First-principles data

compound	case	method	remark	result
Mg substituting for Si at the coincidence interface of Si-terminated CoSi2(111) with two sheets of graphene	substituting on the most open Si site, one solute atom per 1.10 nm², matched at 3:7 surface cells, rotated by 10.9°, graphene strained by 0.1% and 0.1%	r2SCAN+rVV10	not checked against measurements; an idealized interface, with no sites tried inside the graphene	segregation energy from a substitutional site in bulk CoSi2 (negative if bound) -1.33 eV
C substitution for Si at the Si-terminated CoSi2(111) ∥ bcc Ta(110) CSL interface	interfacial solute density of one atom per 1.22 nm², 5:8 surface cells in coincidence at 24.7°, tantalum layer strained by 0.5% and -1.5%	r2SCAN	not checked against measurements; an idealized interface, with no sites tried inside the Ta	segregation energy from a substitutional site in bulk CoSi2 (negative if bound) (most stable site) -2.09 eV
Ru on the Co site at the CSL interface between Si-terminated CoSi2(111) and Si-terminated 3C-SiC(111)	1.10 nm² of interface per solute atom, surface cell ratio 9:13, relative rotation 13.9°, residual SiC strain 1.5% / 1.5%	RPBE	not checked against measurements; an idealized interface, with no sites tried inside the SiC	segregation energy from a substitutional site in bulk CoSi2 (negative if bound) (most stable site) -0.69 eV
Ti_Si at the CoSi2(111)/Ru(0001) coincidence interface (Si-terminated CoSi2)	substitution at the most open Si site, coverage one solute per 0.86 nm², 7:13 surface-cell coincidence, twist 5.2°, Ru strained 2%/2%	r2SCAN	not checked against measurements; an idealized interface, with no sites tried inside the Ru	segregation energy from a substitutional site in bulk CoSi2 (negative if bound) -0.52 eV
Cu on the Co sublattice at the Σ3 (112)[1-10] symmetric tilt GB of CaF2-type CoSi2	Co substitutional site, 3.2 Å off the boundary plane, 1 solute/1.04 nm²	r2SCAN	not checked against measurements	segregation energy from a substitutional site in bulk CoSi2 (negative if bound) 0.23 eV